Computed values

Compound  Space group  Case  Theory  Remark  Result
(010)-oriented CrPdAs surface  Pnma  3.8-Å-thick slab  HSE06  -  workfunction 4.63 eV
Ta3FeIr4  Cmmm  -  PBEsol  -  volume per atom 14.9 Å3/atom
(010)-oriented Ba3MgGe2 surface  Ibam  7.7-Å-thick slab  HSE06  -  average nearest-neighbor distance 3.081 Å; film thickness (nucleus to nucleus) 5.344 Å; smallest interatomic separation 2.900 Å
Sc4C2SSe  Amm2  -  PBEsol  -  calculated band gap 0.00 eV
Ga6N2P3As  P3m1  v_N^0 (site 1 of 2), 36-atom simulation cell  r2SCAN+D3(BJ)-ATM  doubtful  total magnetization of the cell 0.471 Bohr magnetons; largest on-site spin moment 0.036 Bohr magnetons
Sr4GaBi  C2/c  -  PBEsol  -  formation energy -0.51 eV atom⁻¹
(110)-oriented TiVCoAl surface  F-43m  8.4-Å-thick slab  LDA  -  workfunction 4.56 eV
ordered TiTa0.5Nb0.5C2  Pmmm  v_C^0 (next to 2 Ta and 4 Ti), 32-atom host supercell, chemical potentials taken from the elemental phases  PBEsol  -  energy of formation 0.67 eV
In3Se4  R-3m  Ta substituting for In (6-fold site), 16.7% Ta  LDA  -  near-Fermi-level density of states (DOS, window half-width ≈ 0.4 eV) 0.436 states/eV per atom
Hf2TaNbO8  Cmm2  -  SevenNet-l3i5 (machine-learned potential)  -  modulus of rigidity (Hill average) 68.83 GPa; VRH Young's modulus 186.5 GPa; ν (Hill average) 0.354; longitudinal sound velocity v_l (polycrystalline) 6.037 km/s; polycrystalline transverse sound velocity 2.866 km/s; θ_D from the mean sound velocity 413.3 K
KMnF6  R-3m  -  HSE06  -  calculated band gap 0.00 eV
Ni2In2Bi  P3m1  Ni_Bi^0, 30-atom host supercell, chemical potentials taken from the elemental phases  HSE06  doubtful: it includes the strain energy of another functional's geometry  energy of formation -0.02 eV
BaLaAl2Ge2  P-3m1  -  PET-OMAD-S (machine-learned potential)  -  formation energy -0.56 eV atom⁻¹
(100)-oriented Ti2Al3 surface  I4/mmm  7.0-Å-thick slab  r2SCAN  -  workfunction 3.59 eV
CaMgAuAl  C2/m  (110) surface, 8.1 Å film  TASK  -  calculated band gap 0.00 eV
CaSn2S4  Ama2  -  HSE06  -  calculated largest energy gap near the Fermi level 2.236 eV; calculated highest occupied to lowest unoccupied eigenvalue gap 2.236 eV